Computed values

## gaseous ZrPh(OMe)3⁻, doublet, anion of: trimethoxo(phenyl)zirconium
ωB97X-D3(BJ) results
remark: the ion is at best metastable
centre-to-ligand Zr–C distance: 2.324 Å
centre-to-ligand Zr–O distance: 2.003 Å
smallest carbon–zirconium–oxygen angle: 91 deg
largest C–Zr–O bond angle: 132 deg
O-Zr-O bond angle (min.): 102 deg
largest oxygen–zirconium–oxygen bond angle: 146 deg